HSE06 with independent particles, at 589 nm predicts that orthorhombic Bi2SiO5 [Cmc21] (wavelength: 589) has a refractive index at 589 nm, if that lies below the direct gap, on HSE06's bands of 2.12 and a birefringence at 589 nm, if that lies below the direct gap, on HSE06's bands of 0.070.
HSE06 with independent particles, at 589 nm predicts that CsSrCl3 [Pnma] (wavelength: 589) has a refractive index at 589 nm, if that lies below the direct gap, on HSE06's bands of 1.62 and a birefringence at 589 nm, if that lies below the direct gap, on HSE06's bands of 0.002.
HSE06 with independent particles, at 589 nm predicts that scheelite-type GdVO4 (wavelength: 589) has a refractive index at 589 nm, if that lies below the direct gap, on HSE06's bands of 2.19 and a birefringence at 589 nm, if that lies below the direct gap, on HSE06's bands of 0.108.
HSE06 with independent particles, at 589 nm predicts that chalcopyrite AgAlSe2 [I-42d] (wavelength: 589) has a refractive index at 589 nm, if that lies below the direct gap, on HSE06's bands of 2.53 and a birefringence at 589 nm, if that lies below the direct gap, on HSE06's bands of 0.038.
HSE06 with independent particles, at 589 nm gives ZrSiO4 [I41/amd] (wavelength: 589) a refractive index at 589 nm, if that lies below the direct gap, on HSE06's bands of 1.89 and a birefringence at 589 nm, if that lies below the direct gap, on HSE06's bands of 0.058.
HSE06 with independent particles, at 589 nm gives ZrMo2O8 [C2/m] (wavelength: 589) a refractive index at 589 nm, if that lies below the direct gap, on HSE06's bands of 2.02 and a birefringence at 589 nm, if that lies below the direct gap, on HSE06's bands of 0.061.